According to r2SCAN+rVV10, NpSI in Pmmn has a formation energy per atom of -1.75 eV/atom. At the PBE level, HoWN3 in C2/c (non-spin-polarized) shows a mass per unit volume of 8.37 g/cm3. According to PBE, C15 LuFe2 has a volume of 15.2 Å³ per atom. At the r2SCAN level, 3R-molybdenum diselenide shows an ion-clamped dielectric constant (r²SCAN) of 12.85. In experiments on MoSe2 (2H, P63/mmc), the electronic permittivity is 17.1 (in the basal plane, infrared reflectivity). At the r2SCAN level, PaO2F in Fm-3m shows a magnetic moment per atom of 0.00 Bohr magnetons per atom. At the r2SCAN level, Ti2NbRh in Fm-3m shows a highest magnetic moment on any atom of 0.60 Bohr magnetons, a magnetisation μ0M of 0.21 T, an absolute value of the spin polarization at EF of 23 % and an energy of the lowest non-ferromagnetic order relative to the ferromagnetic state of 1.4 meV per magnetic atom. At the PBE level, vanadium borate in C2/c shows a formation energy per atom of -2.26 eV/atom. According to HSE06, Au4Br3Cl in Imm2 has a calculated band gap Eg of 2.55 eV. At the r2SCAN level, Ba9Pd in P21/m shows a highest magnetic moment on any atom of 0.15 Bohr magnetons, a magnetisation μ0M of 0.00 T, an absolute value of the spin polarization at EF of 1 % and an energy of the lowest non-ferromagnetic order relative to the ferromagnetic state of 130 meV per magnetic atom. At the PBE level, ZrV2N2 in P-421m shows a mass per unit volume of 6.48 g/cm3, an energy relative to competing phases of 96 meV per atom, a cohesive energy per atom of 6.69 eV/atom and a DOS at the Fermi level of 0.61 per eV per atom. At the r2SCAN level, NbNiB in Pnma shows an elastic shear modulus of 171 GPa and an E-modulus of 424 GPa. At the PBE level, LaOsI in P-3m1 (compare: mixture) shows a volume per atom (PBE) of 34.77 Å³ per atom and a PBE formation energy of -0.804 eV/atom.